Within r²SCAN+rVV10, Ba2PdBi3 (space group Pmm2) is found to have a cell volume per atom of 35.1 Å³ per atom.
BaV2SbO8 (space group P-3) was studied in HSE06, where its calculated VBM–CBM gap equals 0.13 eV.
Within r²SCAN+U shifted to the HSE06 gap, Zn2CoWO6 (space group R3) is found to have a static index of refraction (electronic only) of 2.24, an electronic contribution to the dielectric constant of 5.04, an index of refraction at 589 nm of 2.34, a birefringence in the long-wavelength limit of 0.043, a birefringence (λ = 589 nm) of 0.052 and an Abbe number of 16.
Within r²SCAN+rVV10 shifted to the HSE06 gap, NdErSe3 (space group Cmcm) is found to have a refractive index along the a axis at 589 nm of 3.26, a refractive index for 589 nm light polarised parallel to the b-axis of 3.06 and a nc(589 nm) of 3.00.